Computed values

InAlSb$_{2}$ (R3m, no. 160), at 2 GPa by GGA-PBE → volume 32 Å³/atom
ZrTaC$_{2}$ (R$\bar{3}$m, no. 166) by GGA-PBEsol (remark: without LO-TO splitting) → highest zone-center phonon 696 cm-1
AuCo$_{4}$In$_{3}$ (P$\bar{6}$m2, no. 187), at 2.5 GPa by GGA-PBE → magnetic moment 0.9 μB/atom
GeSi$_{3}$ (Pmc2$_{1}$, no. 26), +6.75% shear strain between [001] and [100] by r²SCAN → mean distance to the nearest neighbour 2.350 Å, shortest distance from Ge to its first shell of neighbours 2.375 Å, longest distance from Ge to its first shell of neighbours 2.413 Å